Computed values

We ran HSE06 + SOC on Mg2SnSiAs4 in I-4 and found that its undoped a-axis Seebeck coefficient at 900 K is -483 uV/K and its S_c (undoped, 900 K) is -275 uV/K.

When Ca₃GaAs₃ in Pnma, no. 62 is calculated with r2SCAN + SOC (remark: The undoped crystal's own electrons and holes change the coefficient by 10 μV/K or more up to 10¹⁹ per cm³ at 900 K, and the second set's often at heavier doping and lower temperature too. Those values hang on the gap, and on giving electrons and holes the same relaxation time. r2SCAN usually makes a gap too narrow. HSE06 gives these bands a gap of 0.95 eV), the undoped a-axis Seebeck coefficient at 600 K is -188 uV/K, the undoped a-axis Seebeck coefficient at 900 K is -129 uV/K, the Seebeck coefficient along b at zero doping and T = 600 K is -350 uV/K, the Seebeck coefficient along b at zero doping and T = 900 K is -317 uV/K, the S_c (undoped, 600 K) is 499 uV/K and the S_c (undoped, 900 K) is 376 uV/K.

When RbCuO in I4/mmm, no. 139 is calculated with r2SCAN + SOC (remark: The undoped crystal's own electrons and holes change the coefficient by 10 μV/K or more up to 10¹⁸ per cm³ at 900 K, and the second set's often at heavier doping and lower temperature too. Those values hang on the gap, and on giving electrons and holes the same relaxation time. r2SCAN usually makes a gap too narrow; The holes are so heavy that they may hop rather than move in bands, which the calculation assumes), the S (undoped, 900 K) is -819 uV/K.

When LiSr₂Ge₃ in Fmmm, no. 69 is calculated with HSE06 + SOC, the S_c (undoped, 300 K) is -34 uV/K, the S_c (undoped, 600 K) is -72 uV/K and the S_c (undoped, 900 K) is -102 uV/K.